MS2 gives cubic Pb$_{2}$AlNbO$_{6}$ [Fm-3m] a hole mass (harmonic mean over directions) of 0.423 m_e. PBEsol gives rhombohedral LiRhSi$_{2}$O$_{6}$ [R3] (remark: doubtful) a hole mass (harmonic mean over directions) of 3.025 m_e. optB88-vdW predicts that PtSeO4 [Cmcm] (at 7.5 GPa) (remark: doubtful) has a hole mass (harmonic mean over directions) of 1.813 m_e. rev-vdW-DF2 gives O [C2/m] (at 4.5 GPa) (remark: doubtful) a hole mass (harmonic mean over directions) of 1.190 m_e. TASK gives Cd4SSe3 [Pmm2] a hole mass (harmonic mean over directions) of 0.359 m_e. rVV10 gives triclinic C$_{4}$F$_{4}$S$_{3}$ [P-1] (remark: doubtful) a hole mass (harmonic mean over directions) of 6.167 m_e. PBEsol predicts that monoclinic ordered CaS$_{0.8}$Se$_{0.2}$ [C2/m] ([001]–[010] shear strain: +2.25%) has a hole mass (harmonic mean over directions) of 0.487 m_e, an energy relative to the unstrained cell of 1.748 meV/atom and a shear stress of 1.082 GPa. r²SCAN-L gives rhombohedral Pb$_{4}$SSe$_{2}$Te [R3m] (remark: doubtful) a hole mass (harmonic mean over directions) of 0.164 m_e. r2SCAN gives triclinic BeNa$_{2}$SiTeSe$_{3}$ [P1] a hole mass (harmonic mean over directions) of 0.535 m_e. r²SCAN+rVV10 gives rhombohedral AlGaS$_{3}$ [R3m] a hole mass (harmonic mean over directions) of 0.581 m_e. PBEsol predicts that tetragonal CsTl$_{2}$NbSe$_{4}$ [I-42m] has a hole mass (harmonic mean over directions) of 0.530 m_e. PBEsol gives chalcopyrite AgGaS$_{2}$ ((110) biaxial strain, ε = -0.8%) a hole mass (harmonic mean over directions) of 0.362 m_e, an energy relative to the unstrained cell of 1.045 meV/atom and a mean in-plane stress, positive in tension of -0.914 GPa. PBEsol gives Mg2SiGeO6 [P1] (+1.5% uniaxial strain along [001]) (remark: doubtful: it relaxed to a cell whose proportions differ from the given one's by over 8%) a hole mass (harmonic mean over directions) of 1.481 m_e, an energy relative to the unstrained cell of 0.646 meV/atom and a uniaxial stress, positive in tension of 1.155 GPa. HSE06 predicts that cubic LiAlC$_{4}$N$_{4}$ [P-43m] (remark: doubtful) has a hole mass (harmonic mean over directions) of 6.633 m_e. rSCAN gives rhombohedral SrPdP$_{2}$O$_{6}$ [R3] (remark: doubtful) a hole mass (harmonic mean over directions) of 4.443 m_e. LDA gives orthorhombic Al$_{4}$GaNP$_{4}$ [Imm2] a hole mass (harmonic mean over directions) of 0.423 m_e.